Calculated properties

Formula & Symmetry & Functional & Calculated electronic band gap [eV] \\
\hline
orthorhombic GaAl2BP4 & Amm2 & r2SCAN+D4 & 1.16 \\